Computed values

[r2SCAN] SrRhCu2Ga4 (space group R-3m): absorption of a small sphere in water (400 to 700 nm) = 22 μm²/μm³, absorption of a small sphere in water (700 to 1350 nm) = 4.6 μm²/μm³
[r2SCAN] LaTiAs2 (space group #166): absorption of a small sphere in water (400 to 700 nm) = 13 μm²/μm³, absorption of a small sphere in water (700 to 1350 nm) = 7.1 μm²/μm³
[r2SCAN] ZrNbMn (space group I4mm): absorption of a small sphere in water (400 to 700 nm) = 13 μm²/μm³, absorption of a small sphere in water (700 to 1350 nm) = 3.4 μm²/μm³
[r2SCAN] IrCu4Zn4 (space group I4/mmm): absorption of a small sphere in water (400 to 700 nm) = 18 μm²/μm³, absorption of a small sphere in water (700 to 1350 nm) = 4.5 μm²/μm³
[r2SCAN] Ba2AuZn3Sn4 (space group #115): absorption of a small sphere in water (400 to 700 nm) = 14 μm²/μm³, absorption of a small sphere in water (700 to 1350 nm) = 7.0 μm²/μm³
[r2SCAN] SrNiAs (space group #109): absorption of a small sphere in water (400 to 700 nm) = 30 μm²/μm³, absorption of a small sphere in water (700 to 1350 nm) = 8.3 μm²/μm³
[r2SCAN] Y3Ag4In2 (space group #12): absorption of a small sphere in water (400 to 700 nm) = 28 μm²/μm³, absorption of a small sphere in water (700 to 1350 nm) = 6.1 μm²/μm³
[r2SCAN] Ta2AlB6 (space group #191): absorption of a small sphere in water (400 to 700 nm) = 14 μm²/μm³, absorption of a small sphere in water (700 to 1350 nm) = 5.1 μm²/μm³
[r2SCAN] Zr2NiRh (space group P21/m): absorption of a small sphere in water (400 to 700 nm) = 13 μm²/μm³, absorption of a small sphere in water (700 to 1350 nm) = 4.6 μm²/μm³
[r2SCAN] TiV8W3 (space group #156): absorption of a small sphere in water (400 to 700 nm) = 9.1 μm²/μm³, absorption of a small sphere in water (700 to 1350 nm) = 2.8 μm²/μm³
[r2SCAN] YScIr (space group #12): absorption of a small sphere in water (400 to 700 nm) = 17 μm²/μm³, absorption of a small sphere in water (700 to 1350 nm) = 5.5 μm²/μm³
[r2SCAN] Cu2PtSe4 (space group #74): absorption of a small sphere in water (400 to 700 nm) = 20 μm²/μm³, absorption of a small sphere in water (700 to 1350 nm) = 6.5 μm²/μm³
[r2SCAN] Ce2Rh3Be (space group #166): absorption of a small sphere in water (400 to 700 nm) = 9.7 μm²/μm³, absorption of a small sphere in water (700 to 1350 nm) = 3.5 μm²/μm³
[r2SCAN] LuScIn (space group #194): absorption of a small sphere in water (400 to 700 nm) = 20 μm²/μm³, absorption of a small sphere in water (700 to 1350 nm) = 4.6 μm²/μm³
[r2SCAN] TiTa5Mo6 (space group #71): absorption of a small sphere in water (400 to 700 nm) = 14 μm²/μm³, absorption of a small sphere in water (700 to 1350 nm) = 4.1 μm²/μm³
[r2SCAN] La2Rh4ZnGa3 (space group P-4m2): absorption of a small sphere in water (400 to 700 nm) = 16 μm²/μm³, absorption of a small sphere in water (700 to 1350 nm) = 5.0 μm²/μm³
[r2SCAN] Ni6ZnIn (space group P4/mmm): absorption of a small sphere in water (400 to 700 nm) = 20 μm²/μm³, absorption of a small sphere in water (700 to 1350 nm) = 3.6 μm²/μm³
[r²SCAN+rVV10] Y4SnSb2Se (space group P2/m): absorption of a small sphere in water (400 to 700 nm) = 14 μm²/μm³, absorption of a small sphere in water (700 to 1350 nm) = 6.9 μm²/μm³
[r2SCAN] Sc2Co2Si2C (space group #12): absorption of a small sphere in water (400 to 700 nm) = 15 μm²/μm³, absorption of a small sphere in water (700 to 1350 nm) = 6.6 μm²/μm³
[r²SCAN+rVV10] Bi2InTe4 (space group R-3m): absorption of a small sphere in water (400 to 700 nm) = 7.2 μm²/μm³, absorption of a small sphere in water (700 to 1350 nm) = 2.4 μm²/μm³
[r2SCAN] VMo2Cr (space group P4/mmm): absorption of a small sphere in water (400 to 700 nm) = 9.1 μm²/μm³, absorption of a small sphere in water (700 to 1350 nm) = 3.6 μm²/μm³
[r2SCAN] Y2PdPt4Ga3 (space group #115): absorption of a small sphere in water (400 to 700 nm) = 21 μm²/μm³, absorption of a small sphere in water (700 to 1350 nm) = 5.7 μm²/μm³
[r2SCAN] YMnSi (space group P4/nmm): absorption of a small sphere in water (400 to 700 nm) = 15 μm²/μm³, absorption of a small sphere in water (700 to 1350 nm) = 4.4 μm²/μm³
[r2SCAN] DyIrGe (space group #62): absorption of a small sphere in water (400 to 700 nm) = 13 μm²/μm³, absorption of a small sphere in water (700 to 1350 nm) = 5.5 μm²/μm³